{"formula": "Fe1 Na2 O6 P1", "sg": "P21/m", "xc": "r2SCAN+U", "density [g/cm³]": 3.41, "energy above competing phases [meV/atom]": 84}
{"formula": "Rh1 Te4", "sg": "P21/c", "xc": "r2SCAN+rVV10", "density [g/cm³]": 7.67, "cohesive energy [eV/atom]": 3.42, "states at Fermi level [per eV per atom]": 0.456}
{"formula": "Cl2 Pd1", "sg": "C2/m", "xc": "r2SCAN", "density [g/cm³]": 3.97, "energy above competing phases [meV/atom]": 33, "cohesive energy [eV/atom]": 2.87, "observed": "Cl2 Pd1 (phase not stated): density 4 g/cm³ (291 K), cohesive energy 2.83 eV per atom (heats of formation)"}
{"formula": "KNiCl3", "sg": "P63/mmc", "xc": "r2SCAN+U+rVV10", "density [g/cm³]": 2.92, "energy above competing phases [meV/atom]": -12}